Simulation summary

SiO$_{2}$-covered 4H-SiC(11$\bar{2}$0), Si atom (bonded to 2 O at 1.62 to 1.84 Å and 2 C at 1.85 to 1.87 Å; 1.9 Å from the defect's centre; 0.7 Å into the 4H-SiC from the interface) at a C vacancy (charge +2; 0.8 Å into the 4H-SiC from the interface) in a stack | HSE06 hybrid DFT (remark: one small model of the interface; atoms move off their sites) | intrinsic-atomic-orbital (IAO) charge of Si (ground state) 1.43 e
amorphous SiO$_{2}$ with an orthorhombic Hf$_{0.5}$Zr$_{0.5}$O$_{2}$(100) overlayer, Si atom (bonded to 4 O at 1.59 to 1.80 Å; 2.7 Å from the defect's centre; 4.5 Å into the amorphous SiO2 from the interface) at an O vacancy (charge +2; 5.7 Å into the amorphous SiO2 from the interface) in a stack | HSE06 hybrid DFT (remark: one small model of the interface; the alloy is an ordered stand-in; includes a wider rearrangement of the stack) | intrinsic-atomic-orbital (IAO) charge of Si (ground state) 1.85 e
(111)Si/SiO$_{2}$ structure, Si atom (bonded to 4 O at 1.59 to 1.65 Å; 4.0 Å from the defect's centre; 2.2 Å into the amorphous SiO2 from the interface) at an O dangling bond (backed by one Si) (charge +1; 4.2 Å into the amorphous SiO2 from the interface) in a stack | HSE06 hybrid DFT (remark: one small model of the interface; atoms move off their sites; the defect has rebonded away from its first site) | intrinsic-atomic-orbital (IAO) charge of Si (ground state) 1.84 e
HfO$_{2}$-on-SiO$_{2}$ bilayer on Si(001), structural model 2, Si atom (bonded to 1 F at 1.59 Å, 1 O at 1.63 Å and 2 Si at 2.32 to 2.33 Å; bonded to the added F; 0.6 Å into the Si from the Si/SiO2 interface at the channel's lower face) at a Si dangling bond (backed by two Si and one O) with added F (charge 0; at the Si/SiO2 interface at the channel's lower face) in a stack | HSE06 hybrid DFT (remark: one small model of the interface) | intrinsic-atomic-orbital (IAO) charge of Si (ground state) 1.16 e